GeIrO4 (Cmmm) by r2SCAN meta-GGA => states at Fermi level with spin-orbit coupling 0.27 per eV per atom
IrScLi2O6 (P2_1/c) by r2SCAN meta-GGA => states at Fermi level with spin-orbit coupling 0.25 per eV per atom
IrK2Cs3O6 (C2/m) by r2SCAN meta-GGA => states at Fermi level with spin-orbit coupling 0.32 per eV per atom
SnLa (Cmcm) by r2SCAN meta-GGA => states at Fermi level with spin-orbit coupling 0.58 per eV per atom
Ba6TeS4 (Cmcm) by r2SCAN+rVV10 => states at Fermi level with spin-orbit coupling 0.33 per eV per atom
BiPoBr (P3m1) by r2SCAN+rVV10 => states at Fermi level with spin-orbit coupling 0.015 per eV per atom
Au3Zr5 (P4/mmm) by r2SCAN meta-GGA => states at Fermi level with spin-orbit coupling 0.63 per eV per atom
IrPdRbO6 (P312) by r2SCAN meta-GGA => states at Fermi level with spin-orbit coupling 0.31 per eV per atom
AlCuOTe (P4/nmm) by r2SCAN meta-GGA => states at Fermi level with spin-orbit coupling 0.24 per eV per atom
PbMgLaH (P4/nmm) by r2SCAN meta-GGA => states at Fermi level with spin-orbit coupling 0.10 per eV per atom